Calculations on Rh₄Pt₃SrO₁₂ [#204] with r2SCAN meta-GGA yield a max. NQR freq. (O) of 1.89 MHz. Calculations on Ni₆Y₁₂Ca [#204] with r2SCAN meta-GGA yield a max. NQR freq. (Ni) of 14.4 MHz. With r2SCAN meta-GGA, we obtain for Sr2HfRuO6 [Fm-3m] a max. NQR freq. (O) of 0.853 MHz. With r2SCAN meta-GGA, we obtain for Gd2CuZnAs2O2 [P-4m2] a max. NQR freq. (As) of 35.1 MHz.